Calculations on Ga2AlAs3 in Imm2 (uniaxially strained by +3% along [010]) with revPBE yield a lowest Γ-point phonon frequency excluding acoustic modes (imaginary reported as negative) of 78.95 cm-1.
Calculations on ordered Zr0.75Hf0.25O2 in P-43m with SevenNet-l3i5 (machine-learned potential) yield a lowest Γ-point phonon frequency excluding acoustic modes (imaginary reported as negative) of 40.61 cm-1.
Calculations on cristobalite-type BPO4 in I-4 (+2.25% biaxial strain in the (001) plane) with AM05 yield a lowest Γ-point phonon frequency excluding acoustic modes (imaginary reported as negative) of 203.8 cm-1.
Calculations on ZrSi5C5Sn in P3m1 with MACE-MPA-0 (machine-learned potential) yield a lowest Γ-point phonon frequency excluding acoustic modes (imaginary reported as negative) of 36.72 cm-1.
With PBEsol, we obtain for a nanosheet of HfSnS4 a lowest Γ-point phonon frequency excluding acoustic modes (imaginary reported as negative) of 37.43 cm-1.
Calculations on AlH3 in R-3c with PBEsol yield a lowest Γ-point phonon frequency excluding acoustic modes (imaginary reported as negative) of 285.7 cm-1.
Calculations on ordered AlAs0.5Sb0.5 in P3m1 with LDA yield a lowest Γ-point phonon frequency excluding acoustic modes (imaginary reported as negative) of 57.09 cm-1.
With PET-MAD-S 1.6 (machine-learned potential), we obtain for Na2AlBC2 in P-6m2 (pressure: 6 GPa) a lowest Γ-point phonon frequency excluding acoustic modes (imaginary reported as negative) of 125.6 cm-1.
Calculations on NbAlB4 in Pmmm with MACE-MPA-0 (machine-learned potential) yield a lowest Γ-point phonon frequency excluding acoustic modes (imaginary reported as negative) of 161.5 cm-1.
Calculations on PtOTe in P3m1 with rev-vdW-DF2 yield a lowest Γ-point phonon frequency excluding acoustic modes (imaginary reported as negative) of 102.2 cm-1.
With MACE-MPA-0 (machine-learned potential), we obtain for SnGeO3 in Cm a lowest Γ-point phonon frequency excluding acoustic modes (imaginary reported as negative) of 57.85 cm-1.
Calculations on a nanosheet of WSSe (isotropic in-plane strain of +0.75%) with Stillinger-Weber (force field) yield a lowest Γ-point phonon frequency excluding acoustic modes (imaginary reported as negative) of 201.1 cm-1.
With PET-MAD-S 1.6 (machine-learned potential), we obtain for Au4InSn in C2 (remark: doubtful) a lowest Γ-point phonon frequency excluding acoustic modes (imaginary reported as negative) of 23.27 cm-1.
Calculations on ZnSnN2 (zinc tin nitride) in P3m1 with LDA yield a lowest Γ-point phonon frequency excluding acoustic modes (imaginary reported as negative) of 96.46 cm-1.
With PBE, we obtain for LaB3O6 (lanthanum metaborate) in C2 a lowest Γ-point phonon frequency excluding acoustic modes (imaginary reported as negative) of 79.77 cm-1.
Calculations on Ta4NbCr3C4 in Pm with MACE-MPA-0 (machine-learned potential) yield a lowest Γ-point phonon frequency excluding acoustic modes (imaginary reported as negative) of 71.00 cm-1.
With SevenNet-0 (machine-learned potential), we obtain for ordered Ba0.5Ca0.5SnO3 in Fm-3m a lowest Γ-point phonon frequency excluding acoustic modes (imaginary reported as negative) of -185.0 cm-1.
With MACE-MPA-0+D3(BJ) (machine-learned potential), we obtain for ZnTeO4 in F-43m a lowest Γ-point phonon frequency excluding acoustic modes (imaginary reported as negative) of -99.17 cm-1.
Experiment gives LiTaO3 (R3c) an electronic permittivity of 4.75 (single crystal, at 500 nm, along c, square of index near 500 nm, not long-wavelength limit), a refractive index of 2.1652 (single crystal, at 700 nm) and a size of the birefringence of 0.002 (stoichiometric composition). With PBE, we obtain for ilmenite-type lithium tantalate a lowest Γ-point phonon frequency excluding acoustic modes (imaginary reported as negative) of 111.0 cm-1, a direction-averaged optical dielectric constant of 4.124, an isotropically averaged refractive index n(λ → ∞) of 2.031 and a Δn (ne − no) of -0.364.
With PET-OMAD-S (machine-learned potential), we obtain for GaInAsBi in R3m (constrained to the GaInAsSb lattice) a lowest Γ-point phonon frequency excluding acoustic modes (imaginary reported as negative) of 28.13 cm-1.
With r2SCAN+D4, we obtain for Au2SO4 (gold(I) sulfate) in Fddd a lowest Γ-point phonon frequency excluding acoustic modes (imaginary reported as negative) of 13.45 cm-1.
Calculations on AgIn in P-6m2 ((0001)-plane biaxial strain: +1.5%) with PET-OMat-S (machine-learned potential) yield a lowest Γ-point phonon frequency excluding acoustic modes (imaginary reported as negative) of 69.91 cm-1.
Calculations on Pb2TiMnO6 in P4/mmm with MACE-MPA-0 (machine-learned potential) yield a lowest Γ-point phonon frequency excluding acoustic modes (imaginary reported as negative) of -136.9 cm-1.
Calculations on RuFe3Si4 in R3 ((0001)-plane biaxial strain: -0.5%) with PBEsol yield a lowest Γ-point phonon frequency excluding acoustic modes (imaginary reported as negative) of 191.0 cm-1.
Calculations on Zn5S4Se in R3m with PET-OMat-S (machine-learned potential) yield a lowest Γ-point phonon frequency excluding acoustic modes (imaginary reported as negative) of 42.83 cm-1.
With MACE-MPA-0 (machine-learned potential), we obtain for Ba2TiRuO6 in P4/mmm a lowest Γ-point phonon frequency excluding acoustic modes (imaginary reported as negative) of -193.1 cm-1.
With CHGNet 0.3.0 (machine-learned potential), we obtain for alpha′-Ag3In (pressure: 20 GPa) a lowest Γ-point phonon frequency excluding acoustic modes (imaginary reported as negative) of 117.2 cm-1.
With SevenNet-0 (machine-learned potential), we obtain for NaTlZn2F6 in Pmm2 a lowest Γ-point phonon frequency excluding acoustic modes (imaginary reported as negative) of 59.10 cm-1.
With PET-OMAD-S (machine-learned potential), we obtain for LuScGaN3 in I4mm a lowest Γ-point phonon frequency excluding acoustic modes (imaginary reported as negative) of -69.10 cm-1.
With LDA, we obtain for ordered Ta0.5Nb0.5P in Imm2 a lowest Γ-point phonon frequency excluding acoustic modes (imaginary reported as negative) of 165.2 cm-1.
Calculations on ordered Hg0.5Mg0.5Se0.5Te0.5 in Pmm2 with SevenNet-l3i5 (machine-learned potential) yield a lowest Γ-point phonon frequency excluding acoustic modes (imaginary reported as negative) of 31.15 cm-1.
Calculations on TiSiC2 in P3m1 with PET-MAD-S 1.6 (machine-learned potential) yield a lowest Γ-point phonon frequency excluding acoustic modes (imaginary reported as negative) of 119.8 cm-1.